Calculated properties

With r²SCAN, we obtain for a free-standing (100) slab, 1.07 nm thick, of copper (space group Fm-3m) (6 atomic layers, with 7.8 N atoms/nm² adsorbed in an ordered layer on the top face, 300 K, current along [011], by projection on atomic spheres) (remark: the adsorbed layer is unstable against desorbing as molecules) a proportion of the total ballistic conductance G_bal in the nitrogen adlayer of 4.3 %, a layer-resolved ballistic conductance fraction (layer 1 from the top) of 9.9 %, a layer-resolved ballistic conductance fraction (layer 2 from the top) of 14.6 %, a layer-resolved ballistic conductance fraction (layer 3 from the top) of 17.8 %, a layer-resolved ballistic conductance fraction (layer 4 from the top) of 18.5 % and a layer-resolved ballistic conductance fraction (layer 5 from the top) of 18.0 %.

Calculations on a freestanding nanowire (growth direction [100], diameter 1.08 nm) of AlSc (space group Pm-3m) (16 atoms per repeat, as Al8Sc8, 300 K, current along the wire, by projection on atomic spheres) with r²SCAN (remark: magnetic here, unlike the bulk, perhaps spuriously; functionals differ widely on its moments; its moments gain little, and may vanish with more k-points) yield a proportion of the total ballistic conductance G_bal on atoms with reduced coordination of 77.0 %.

With r²SCAN, we obtain for a free-standing (110) slab, 0.62 nm thick, of cobalt monosilicide (space group P2_13) (12 atomic layers, both faces Si-terminated and cut 0.58 Å above the next Co/Si layer, with 3.7 F atoms/nm² adsorbed in an ordered layer on the top face, 300 K, current along [001], by projection on atomic spheres) (remark: magnetic here, unlike the bulk, perhaps spuriously; functionals differ widely on its moments; very sensitive to the Fermi level) a proportion of the total ballistic conductance G_bal in atomic plane 12 from the top (a plane of silicon) of 1.5 %.

Calculations on a free-standing (112) slab, 0.66 nm thick, of niobium monophosphide (space group I4_1md) (6 atomic layers, unlike faces with the top one Nb-terminated, with 3.4 F atoms/nm² adsorbed in an ordered layer on the top face, 300 K, current along [1-10], by projection on atomic spheres) with r²SCAN (remark: magnetic here, unlike the bulk, perhaps spuriously; functionals differ widely on its moments; another spin state competes) yield a proportion of the total ballistic conductance G_bal in the fluorine adlayer of 0.9 %, a proportion of the total ballistic conductance G_bal in atomic plane 1 from the top (a plane of niobium) of 41.1 %, a proportion of the total ballistic conductance G_bal in atomic plane 2 from the top (a plane of phosphorus) of 2.7 %, a proportion of the total ballistic conductance G_bal in atomic plane 3 from the top (a plane of niobium) of 16.5 %, a proportion of the total ballistic conductance G_bal in atomic plane 4 from the top (a plane of phosphorus) of 0.9 % and a proportion of the total ballistic conductance G_bal in atomic plane 5 from the top (a plane of niobium) of 35.2 %.

With r²SCAN, we obtain for a free-standing (112) slab, 1.83 nm thick, of titanium trialuminide (space group I4/mmm) (D022 structure, 8 atomic layers, 300 K, current along [11-1], by projection on atomic spheres) (remark: magnetic here, unlike the bulk, perhaps spuriously; functionals differ widely on its moments) a relative contribution of atomic layer 1 from the top (aluminum and titanium) to the ballistic conductance of 16.6 %, a relative contribution of atomic layer 2 from the top (aluminum and titanium) to the ballistic conductance of 11.4 %, a relative contribution of atomic layer 3 from the top (aluminum and titanium) to the ballistic conductance of 10.7 %, a relative contribution of atomic layer 4 from the top (aluminum and titanium) to the ballistic conductance of 11.4 %, a relative contribution of atomic layer 5 from the top (aluminum and titanium) to the ballistic conductance of 11.4 % and a relative contribution of atomic layer 6 from the top (aluminum and titanium) to the ballistic conductance of 10.7 %.

With r²SCAN, we obtain for a freestanding nanowire (growth direction [100], diameter 1.06 nm) of Al3Os2 (space group I4/mmm) (20 atoms per repeat, as Al12Os8, 300 K, current along the wire, by projection on atomic spheres) (remark: magnetic here, unlike the bulk, perhaps spuriously; functionals differ widely on its moments) a proportion of the total ballistic conductance G_bal on atoms with reduced coordination of 93.0 %.

Calculations on a free-standing (001) slab, 0.66 nm thick, of HfAl3 (space group I4/mmm) (D022 structure, 3 atomic layers, both faces Al-terminated, 300 K, current along [010], by projection on atomic spheres) with r²SCAN yield a proportion of the total ballistic conductance G_bal in atomic plane 1 from the top (a plane of aluminum) of 24.8 % and a relative contribution of atomic layer 2 from the top (aluminum and hafnium) to the ballistic conductance of 50.3 %.

Calculations on a free-standing (101) slab, 0.75 nm thick, of copper dialuminide (space group I4/mcm) (12 atomic layers, both faces Al-terminated and cut 0.34 Å above the next Cu layer, with 4.3 F atoms/nm² adsorbed in an ordered layer on the top face, 300 K, current along [1-1-1], by projection on atomic spheres) with r²SCAN yield a proportion of the total ballistic conductance G_bal in atomic plane 12 from the top (a plane of aluminum) of 7.8 %.

With r²SCAN, we obtain for a free-standing 0.49 nm thick (111) film of Nb3Al (space group Pm-3n) (7 atomic layers, both faces Al-terminated, 300 K, current along [10-1], by projection on atomic spheres) a proportion of the total ballistic conductance G_bal in atomic plane 1 from the top (a plane of aluminum) of 1.2 %, a proportion of the total ballistic conductance G_bal in atomic plane 2 from the top (a plane of niobium) of 31.0 %, a proportion of the total ballistic conductance G_bal in atomic plane 3 from the top (a plane of aluminum) of 0.6 %, a proportion of the total ballistic conductance G_bal in atomic plane 4 from the top (a plane of niobium) of 32.5 %, a proportion of the total ballistic conductance G_bal in atomic plane 5 from the top (a plane of aluminum) of 0.6 % and a proportion of the total ballistic conductance G_bal in atomic plane 6 from the top (a plane of niobium) of 32.9 %.